Crystal	Space group	Case	Method	Calculated energy band gap [eV]
Ag-Au-Cu-Sn compound Ag3AuCu2Sn2	Amm2	-1.5% biaxial strain in the (001) plane	rSCAN	0.00
GeSi3	P3m1	-	revPBE	0.47